Task: estimate the transition-state theory on r2SCAN+rVV10 (no better than guessing on published processes) result for the initial uptake of bis(cyclopentadienyl)dihydridomolybdenum after the inhibitor (dimethylamino)trimethylsilane (100 Pa; a layer with a one-molecule gap in each cell wherever it stays) on bare TiN(100) versus amorphous SiO2 with 4.1 OH per nm² (precursor at 10 Pa) (remark: this method missed its lab check on sticking probabilities; first steps on ideal surfaces, not a film's selectivity; one patch of a glass that a learned potential made; the slab has a lower form; this approach missed its lab check on selectivity; uptake on SiO2 is rough; uptake on TiN(100) may be too high).
Answer: orders of magnitude in uptake-rate ratio, TiN(100) over SiO₂, at 150 °C 26.0 and orders of magnitude in uptake-rate ratio, TiN(100) over SiO₂, at 250 °C 21.9